DFT results

compound, space group, theory, result
Na2Zn2(C2O4)3·2H2O, No. 14, r2SCAN+rVV10, average electron effective mass 18.00 m0
K2AgClF6, No. 2, r2SCAN, calculated VBM–CBM gap 1.18 eV
BaZnGa3, No. 119, r2SCAN, plasma frequency 4.82 eV; root-mean-square Fermi velocity 7.78 ×10⁵ m/s; resistivity–mean free path product (ρλ) 17.1 ×10⁻¹⁶ Ω m²; smallest intraband plasma frequency 4.21 eV; maximum plasma energy ħω_p 5.11 eV; ρ_0λ along the best axis 15.4 ×10⁻¹⁶ Ω m²
KPbCoCl5, C2/c, HSE06, calculated VBM–CBM gap 4.03 eV